Calculated properties

Within DFT-HSE06, a (001) slab of BeTl2GeTe4 (#121) (6.5 Å film) is found to have an ionisation energy of 4.95 eV.
A sheet of Ga6Te5Se (Cm) (1 layer) was studied in PBEsol+D3(BJ) (remark: doubtful), where its ionisation energy equals 4.90 eV.
The (001) surface of CsAgTeS3 (P21/c) (8.2 Å film) was studied in DFT-PBEsol, where its ionisation energy equals 5.06 eV.
Within HSE12s, a sheet of HfSn2Se6 (P-31m) (3 layers) is found to have an ionisation energy of 6.78 eV.
A (001) slab of low cristobalite (SiO2) (12.3 Å film) was studied in N12-SX, where its ionisation energy equals 9.22 eV. Measurements on SiO2 (amorphous) find an ionisation energy of 9.4 eV.
Within DFT-PBEsol, a (100) slab of CaPtH4 (#71) (11.6 Å film) is found to have an ionisation energy of 5.03 eV.
The (11-20) surface of Mg4ZnSe5 (R3m) (8.3 Å film) was studied in DFT-PBEsol, where its ionisation energy equals 6.11 eV.
Within rVV10, a (001) slab of BaTeSe2 (#15) (3.6 Å film) is found to have an ionisation energy of 4.59 eV.
A sheet of HfSn4SSe9 (#8) (1 layer) was studied in rVV10 (remark: doubtful), where its ionisation energy equals 5.96 eV.
A sheet of BeTlSbCl6 (P3) (2 layers) was studied in r2SCAN+rVV10 (remark: doubtful), where its ionisation energy equals 4.57 eV.
Within HISS, a sheet of LaI3 (#63) (2 layers) is found to have an ionisation energy of 6.91 eV.
The point defect Bi_Re in a sheet of ReOF2 (1 in 8) was studied in r2SCAN+rVV10 (remark: doubtful), where its ionisation energy equals 7.01 eV.